Computed values

When UZnAsN (R-3m) is calculated with DFT-r2SCAN, the site magnetic moment (max.) is 1.61 μ_B, the saturation magnetization is 0.33 T and the energy by which FM order is favored over the best competing order is 6 meV per magnetic atom. When Fe2Be (I4/mcm) is calculated with DFT-r2SCAN, the site magnetic moment (max.) is 2.67 μ_B, the saturation magnetization is 1.87 T, the magnitude of the spin polarization at the Fermi level is 34 % and the energy by which FM order is favored over the best competing order is 177 meV per magnetic atom. We ran r2SCAN+U on MgNi2O3 (P4/mmm) and found that its site magnetic moment (max.) is 1.66 μ_B, its saturation magnetization is 0.00 T and its energy by which FM order is favored over the best competing order is -117 meV per magnetic atom. We ran r2SCAN+U on FeSbO3 (R-3) and found that its site magnetic moment (max.) is 4.01 μ_B, its saturation magnetization is 0.00 T and its energy by which FM order is favored over the best competing order is -10 meV per magnetic atom. We ran r2SCAN+rVV10 on SnMoAs22Te12Se24 (P1) (remark: the magnetic order is undecided) and found that its site magnetic moment (max.) is 1.79 μ_B, its saturation magnetization is 0.02 T and its energy by which FM order is favored over the best competing order is 0.0 meV per magnetic atom. We ran r2SCAN+rVV10 on Hg10GeTcSe4S8 (P1) and found that its site magnetic moment (max.) is 2.96 μ_B, its saturation magnetization is 0.00 T and its energy by which FM order is favored over the best competing order is -23 meV per magnetic atom. When YTcSi2 (Cmcm) is calculated with DFT-r2SCAN (remark: the magnetic order is undecided), the site magnetic moment (max.) is 0.30 μ_B, the saturation magnetization is 0.05 T, the magnitude of the spin polarization at the Fermi level is 25 % and the energy by which FM order is favored over the best competing order is 0.0 meV per magnetic atom. When Ag3F5 (C2/m) is calculated with DFT-r2SCAN (remark: the magnetic order is undecided), the site magnetic moment (max.) is 0.43 μ_B, the saturation magnetization is 0.10 T and the magnitude of the spin polarization at the Fermi level is 100 %. When Mg3In2Ge3Te9 (P3m1) is calculated with r2SCAN+rVV10 (remark: the magnetic order is undecided), the site magnetic moment (max.) is 0.14 μ_B, the saturation magnetization is 0.01 T and the magnitude of the spin polarization at the Fermi level is 21 %. When Ru2VSi (Fm-3m) is calculated with DFT-r2SCAN (remark: the magnetic order is undecided), the site magnetic moment (max.) is 0.94 μ_B, the saturation magnetization is 0.00 T, the magnitude of the spin polarization at the Fermi level is 0.00 % and the energy by which FM order is favored over the best competing order is -3 meV per magnetic atom. When Sr8MgV3O16 (C2/m) is calculated with r2SCAN+U, the site magnetic moment (max.) is 0.73 μ_B, the saturation magnetization is 0.00 T and the energy by which FM order is favored over the best competing order is -1 meV per magnetic atom. When La8Mo7O24 (P-1) is calculated with r2SCAN+U, the site magnetic moment (max.) is 1.69 μ_B, the saturation magnetization is 0.00 T and the energy by which FM order is favored over the best competing order is -66 meV per magnetic atom. When Mn9Bi8 (P-6m2) is calculated with DFT-r2SCAN, the site magnetic moment (max.) is 4.20 μ_B, the saturation magnetization is 0.82 T, the magnitude of the spin polarization at the Fermi level is 32 % and the energy by which FM order is favored over the best competing order is -13.6 meV per magnetic atom. We ran DFT-r2SCAN on TaPd2 (Cmcm) (remark: the magnetic order is undecided) and found that its site magnetic moment (max.) is 0.21 μ_B, its saturation magnetization is 0.10 T, its magnitude of the spin polarization at the Fermi level is 30 % and its energy by which FM order is favored over the best competing order is 0.0 meV per magnetic atom. When Tl4Ru4O13 (Pmma) is calculated with DFT-r2SCAN, the site magnetic moment (max.) is 1.14 μ_B, the saturation magnetization is 0.00 T, the magnitude of the spin polarization at the Fermi level is 0.00 % and the energy by which FM order is favored over the best competing order is -67 meV per magnetic atom. We ran r2SCAN+rVV10 on Ba7Ag2Bi (Cmc2_1) and found that its site magnetic moment (max.) is 0.10 μ_B, its saturation magnetization is 0.00 T, its magnitude of the spin polarization at the Fermi level is 0.00 % and its energy by which FM order is favored over the best competing order is -29 meV per magnetic atom. We ran r2SCAN+U on Ca7Cu16NiO32 (C2) (remark: the magnetic order is undecided) and found that its site magnetic moment (max.) is 1.69 μ_B, its saturation magnetization is 0.04 T and its energy by which FM order is favored over the best competing order is 0.0 meV per magnetic atom. When Al3VO6 (C2) is calculated with r2SCAN+U, the site magnetic moment (max.) is 1.49 μ_B, the saturation magnetization is 0.00 T and the energy by which FM order is favored over the best competing order is -45 meV per magnetic atom. When Ag2BiCu4O8 (I4/mmm) is calculated with DFT-r2SCAN, the site magnetic moment (max.) is 0.46 μ_B, the saturation magnetization is 0.06 T, the magnitude of the spin polarization at the Fermi level is 32 % and the energy by which FM order is favored over the best competing order is -34 meV per magnetic atom. When Ca2NiTeO6 (P2_1/c) is calculated with DFT-r2SCAN, the site magnetic moment (max.) is 1.65 μ_B, the saturation magnetization is 0.00 T and the energy by which FM order is favored over the best competing order is -7 meV per magnetic atom. We ran DFT-r2SCAN on Pt15MoS16 (C2/m) and found that its site magnetic moment (max.) is 2.37 μ_B, its saturation magnetization is 0.00 T and its energy by which FM order is favored over the best competing order is -6 meV per magnetic atom. When NaGdGe28Te6Se24 (P1) is calculated with DFT-r2SCAN (remark: the magnetic order is undecided), the site magnetic moment (max.) is 7.00 μ_B, the saturation magnetization is 0.05 T and the energy by which FM order is favored over the best competing order is 0.0 meV per magnetic atom. We ran r2SCAN+U on Li3MnScTiO6 (C2) (remark: the magnetic order is undecided) and found that its site magnetic moment (max.) is 4.21 μ_B, its saturation magnetization is 0.00 T and its energy by which FM order is favored over the best competing order is 0.0 meV per magnetic atom. We ran rev-vdW-DF2 on Pd2WTe6 (P-31m) (remark: the magnetic order is undecided) and found that its site magnetic moment (max.) is 0.62 μ_B, its saturation magnetization is 0.05 T, its magnitude of the spin polarization at the Fermi level is 10 % and its energy by which FM order is favored over the best competing order is 2 meV per magnetic atom.